Formula	Space group	Theory	Crystallographic density Dx [g/cc]	Decomposition energy ΔEd (compound minus competing phases) [meV/atom]	Energy of cohesion [eV/atom]
NaCuTe	F-43m	r²SCAN+rVV10	5.57	101	3.09